Calculated properties

In experiments on WSi2 (I4/mmm), the bulk modulus is 222 GPa. According to PET-OMAD-S (machine-learned potential), β-tungsten silicide has a bulk modulus K of 215 GPa.

Experiment gives Lu2O3 (Ia-3) a bulk modulus of 139 GPa (293 K). According to HSE06 hybrid DFT, A-type lutetium(III) oxide (P-3m1) has a bulk modulus K of 162 GPa.

At the DFT (PBEsol) level, monoclinic ZnSnPBi (Cc) shows a bulk modulus K of 52 GPa.

At the PET-OMat-S (machine-learned potential) level, rhombohedral RuCo₂Ni (R3m) shows a bulk modulus K of 204 GPa.

At the r2SCAN meta-GGA level, hexagonal BaPdO₃ (P6₃mc) shows a bulk modulus K of 70 GPa.

According to r2SCAN meta-GGA, Ag2MnSbSe4 (Pmn21) has a bulk modulus K of 45 GPa.

According to r2SCAN meta-GGA, orthorhombic LaPtGe₂ (Cmcm) has a bulk modulus K of 106 GPa.

According to PET-MAD-S 1.6 (machine-learned potential), trigonal KTlAu₂Te₂ (P-3m1) has a bulk modulus K of 32 GPa.

According to PET-OMAD-S+D3(BJ) (machine-learned potential), Bi5Sb3S12 (Pm) has a bulk modulus K of 54 GPa.

At the PET-OMat-S (machine-learned potential) level, monoclinic Ba₃Cu₂Si₄ (C2/m) shows a bulk modulus K of 50 GPa.

According to HSE06 hybrid DFT, hexagonal SrPt₃Ga₂ (P6/mmm) has a bulk modulus K of 138 GPa.

At the PET-OMat-S (machine-learned potential) level, tetragonal MnAgAl₂ (P4/mmm) shows a bulk modulus K of 109 GPa.

According to PET-OMAD-S (machine-learned potential), hexagonal SrLa₂Cu₆ (P6/mmm) (remark: doubtful: it relaxed to a cell whose proportions differ from the given one's by over 8%) has a bulk modulus K of 60 GPa.

At the PET-OMat-S (machine-learned potential) level, MgSbSe2I (C2/m) shows a bulk modulus K of 23 GPa.

According to SevenNet-l3i5 (machine-learned potential), triclinic Pd₅Au₄Ag₂ (P-1) has a bulk modulus K of 137 GPa.

At the DFT (PBEsol) level, tetragonal Ti₄CrGe₃ (I4/mcm) shows a bulk modulus K of 160 GPa.

According to DFT (PBEsol), trigonal Ga₃NPSb (P3m1) has a bulk modulus K of 76 GPa.

At the r2SCAN meta-GGA level, orthorhombic In₂GaBP₄ (Pmm2) shows a bulk modulus K of 85 GPa.

According to r2SCAN meta-GGA, cubic ordered Ba₀.₂₅Sr₀.₇₅Po (Pm-3m) has a bulk modulus K of 30 GPa.

At the MACE-MPA-0 (machine-learned potential) level, cubic MnGa₁₂ (Im-3) shows a bulk modulus K of 51 GPa.

According to EAM (force field), rhombohedral Co₃PdNi₄ (R3m) has a bulk modulus K of 174 GPa.

According to HSE06 hybrid DFT, B2 PdIn has a bulk modulus K of 130 GPa.

Experimentally, CaWO4 (tetragonal, I41/a) has a bulk modulus of 77.28 GPa (295 K, Hill average of measured adiabatic single-crystal elastic constants). According to PET-OMat-S+D3(BJ) (machine-learned potential), monoclinic CaWO₄ (calcium tungsten oxide) (P2/c) has a bulk modulus K of 97 GPa.

At the DFT (PBEsol) level, Ir2AuSi2 (I4/mmm) shows a bulk modulus K of 208 GPa.